1. 2 added Cl at a regular Si-Si bond near the nitridated SiO$_2$/Si(001) interface, 1.2 Å into the Si from interface 1: TASK (remark: one site in one model; one charge is only metastable; the defect moves or rebonds away from this site; the same calculation in HSE06 missed its lab check) +1/0 trap level above the silicon valence band edge -0.71 eV, 0/-1 trap level above the silicon valence band edge 1.05 eV